Computed values

titanium disilicide (TiSi2) in Cmcm, N interstitial defect (N_i), p(NH3) = p(H2) = 1 bar, assuming no compound formation | r2SCAN+rVV10 on rescaled r2SCAN geometries (remark: not checked against measurements) | log10 of the solubility in N atoms per host atom (100 °C): -22.3 | log10 of the solubility in N atoms per host atom (400 °C): -12.1 | log10 of the solubility in N atoms per host atom (800 °C): -7.1
iridium oxide (IrO2) in P4_2/mnm, N interstitial defect (N_i), host O forced off its site and replaced there by N, exposed to 1 bar N2 gas, compound formation suppressed | RPBE on rescaled r2SCAN geometries (remark: not checked against measurements) | log10 of the solubility in N atoms per host atom (100 °C): -61.5 | log10 of the solubility in N atoms per host atom (400 °C): -36.1 | log10 of the solubility in N atoms per host atom (800 °C): -24.4